Simulation summary

rhombohedral GaGeSe (R-3m, no. 166), neutral missing Ga atom (v_Ga) by r²SCAN -> change in net spin moment caused by a single vacancy 0.00 μB
cubic Ba₃PbSe₄ (Pm-3m, no. 221), neutral missing Se atom (v_Se) by r2SCAN+rVV10 -> change in net spin moment caused by a single vacancy 0.00 μB
trigonal CaMg₂B₃₀C₆N₂₄ (P-3, no. 147), neutral missing N atom (v_N) by r²SCAN -> change in net spin moment caused by a single vacancy 0.00 μB
cubic Ag₃AuSe₂ (I4₁32, no. 214), neutral missing Ag atom (v_Ag) by r2SCAN+rVV10 -> change in net spin moment caused by a single vacancy 0.00 μB
orthorhombic RbAgZrTeSe₂ (Cmcm, no. 63), neutral missing Ag atom (v_Ag) by r2SCAN+rVV10 -> change in net spin moment caused by a single vacancy 0.00 μB
monoclinic W₂NiPt₃ (Cm, no. 8), neutral missing Ni atom (v_Ni) by r²SCAN -> change in net spin moment caused by a single vacancy 0.00 μB
cubic Mg₃CoO₄ (Pm-3m, no. 221), neutral missing O atom (v_O) by r2SCAN+U -> change in net spin moment caused by a single vacancy 0.00 μB
spinel cadmium indium selenide, neutral missing In atom (v_In) by r2SCAN+rVV10 -> change in net spin moment caused by a single vacancy 0.00 μB